[AM05] hexagonal RbK2Bi (space group No. 187), sodium at the potassium position (Na_K) (next to 3 Bi and 6 K), 1/12 substitution: substitution energy = 0.08 eV
[r2SCAN] orthorhombic Ba2AuCu(010) surface (space group No. 38), 9.1 Å thick film: E_surf = 0.57 J/m2
[vdW-DF-cx] monoclinic Mn2Al3Si2(010) surface (space group No. 8), 7.5 Å thick film: net magnetic moment μ = 0.22 μB per atom
[HSE06] Ba2CaSeO6 (space group Fm-3m): average volume per atom = 13.7 Å³ per atom
[r2SCAN] InAl2BP4 (space group Amm2), Zn substituting for B, 1 in 4: substitution energy = -1.49 eV
[LDA] tetragonal IrCoPtAl(110) surface (space group No. 99), 3.9 Å thick film (remark: doubtful): degree of spin polarisation around EF = -48.55 %
[PBEsol+SOC] zincblende mercuric selenide (space group No. 216), nickel at the mercury position (Ni_Hg), 1/16 substitution (remark: doubtful: the moment doesn't fit the electron count, so bands are partly filled on this k-mesh): total magnetization of the cell = 1.808 μ_B, maximum local spin moment = 0.955 μ_B, maximum on-site orbital magnetic moment (absolute value) = 0.240 μ_B
[r2SCAN] orthorhombic FeCoSi(010) surface (space group No. 62), 7.4 Å thick film: density of states within about 0.2 eV of the Fermi energy = 0.447 states/eV per atom, degree of spin polarisation around EF = -32.71 %, maximum local spin moment = 2.769 μ_B
[PBEsol] tetragonal LiAgSO4(100) surface (space group No. 82), 10.1 Å thick film: electron affinity (EA) = 3.83 eV
[r2SCAN] ScAl5N6 (space group P31m): heat of formation = -1.65 eV per atom
[PBEsol] luzonite AlGa3As4 (space group P-43m): average volume per atom = 22.7 Å³ per atom
[OFR2] orthorhombic Ge3Sn2Pb3 (space group No. 42) (remark: doubtful: it includes the strain energy of another functional's geometry): heat of formation = 0.19 eV per atom
[r2SCAN] monoclinic AgInSe2O8 (space group No. 12): average volume per atom = 14.6 Å³ per atom
[r2SCAN] corundum-type indium sesquioxide, arsenic at the indium position (As_In), 1/12 substitution: cell length a = 5.505 Å, lattice parameter c = 14.56 Å, average nearest-neighbor distance at the 6-coordinate dopant site = 2.177 Å, atomic volume change ΔΩ/Ω0 = -0.084 %
[PBEsol] tetragonal YV4Fe8 (space group No. 139): cell length a = 8.293 Å, lattice parameter c = 4.648 Å; vs experiment: a = 8.529, c = 4.796 Å (ThMn12 type)
[PBEsol] hexagonal Ti3ZnN(10-10) surface (space group No. 194), 19.6 Å thick film: density of states within about 0.2 eV of the Fermi energy = 0.607 states/eV per atom
[HSEsol] ordered WSe0.5Te1.5, two-dimensional structure: calculated width of the largest electronic gap close to EF = 1.595 eV, calculated gap between the highest occupied and lowest unoccupied levels = 1.595 eV
[PBEsol] orthorhombic Mn2Au3 (space group No. 69): density of states within about 0.4 eV of the Fermi energy = 0.496 states/eV per atom, maximum local spin moment = 3.872 μ_B
[TM] cubic ordered Hf0.75Ti0.25O2 (space group No. 215), fluorine at the oxygen position (F_O) (3-fold site), 1/16 substitution (remark: doubtful: it includes the strain energy of another functional's geometry): substitution energy = 0.83 eV
[PET-OMAD-S (machine-learned potential)] tetragonal In5CN4 (space group No. 87): heat of formation = 0.44 eV per atom
[optB88-vdW] tetragonal Ti2WRu(110) surface (space group No. 123), 8.7 Å thick film: density of states within about 0.2 eV of the Fermi energy = 1.253 states/eV per atom
[r2SCAN] orthorhombic Ni6Cu5Al (space group No. 71): density of states within about 0.4 eV of the Fermi energy = 1.025 states/eV per atom
[r2SCAN+SOC] Pd10ZnAg (space group C2/m): average volume per atom = 15.0 Å³ per atom
[HISS] RhAl3 (space group P63/mmc), (11-20) surface, 10.6 Å film: workfunction = 4.68 eV
[r2SCAN+rVV10] trigonal Fe2Co2PtNi(11-20) surface (space group No. 164), 8.1 Å thick film: density of states within about 0.2 eV of the Fermi energy = 0.556 states/eV per atom, degree of spin polarisation around EF = -55.32 %, maximum local spin moment = 3.245 μ_B
[PBEsol+D3(BJ)] triclinic Al5In2GaSb4As4 (space group No. 1) (remark: doubtful: the gap is so narrow that the bands may be inverted): average electron effective mass = 0.30 m_e
[LDA] monoclinic Mo2SSe2Te (space group No. 12), two-dimensional structure, 1L: calculated minimum direct band gap = 1.539 eV
[r2SCAN] CoTeBr (space group C2/m), sheet, 2 layers: electron affinity (EA) = 4.42 eV
[r2SCAN] cubic ordered Si0.5Sn0.5(001) surface (space group No. 199), 7.1 Å film with H-terminated surfaces: centre-to-centre vertical distance between the film's highest and lowest atoms other than hydrogen = 5.308 Å, minimum pair distance r_min (H atoms omitted) = 2.367 Å
[PBEsol] monoclinic In3AlGa3P2As5 (space group No. 8): average electron effective mass = 0.04 m_e
[r2SCAN] ZrNb2P (space group Cmcm), Ta substituting for Nb, 1 in 12: cell length a = 3.537 Å, b-axis length = 9.975 Å, lattice parameter c = 8.017 Å, average nearest-neighbor distance at the 11-coordinate dopant site = 2.915 Å, atomic volume change ΔΩ/Ω0 = -0.112 %
[r2SCAN] tetragonal TiTaC2 (space group No. 99), vanadium at the tantalum position (site 3 of 3), 1/12 substitution: density of states within about 0.4 eV of the Fermi energy = 0.284 states/eV per atom